First-principles data

Q: What does r2SCAN + transition-state theory with r2SCAN vibrations give for the Ca surface vacancy on CrB-structured CaSi(001) with mixed Ca–Si termination (ideal cut) (remark: this method missed its lab check on pure metals' adatoms; its lowest form is Si vacancy plus Si on Ca's site; may not be converged with the cell's size; this ideal face wouldn't be stable in equilibrium; uses lower magnetic states in which it wasn't relaxed)?
A: The log10(δD_s / cm³ s⁻¹) at 100 °C along [100], stoichiometric crystal is -46.5, the log10(δD_s / cm³ s⁻¹) at 300 °C along [100], stoichiometric crystal is -33.5 and the log10(δD_s / cm³ s⁻¹) at 400 °C along [100], stoichiometric crystal is -29.9.

Q: What does r2SCAN+rVV10//rev-vdW-DF2 give for the dissociation step *Mo(CO)2(NO) → *Mo(CO)(NO) + *CO on the (321) facet of Mo (remark: the same calculation in rev-vdW-DF2 missed its lab check; the saddle has no imaginary mode on a rigid slab)?
A: The energy barrier for the surface reaction from the adsorbed initial state is 0.55 eV.